Computed values

formula & symmetry & method & density [g/cm³] & cohesive energy [eV/atom] \\
\hline
ordered In$_{0.5}$Ga$_{0.5}$Te & Pnma & r2SCAN+rVV10 & 5.55 & 3.08 \\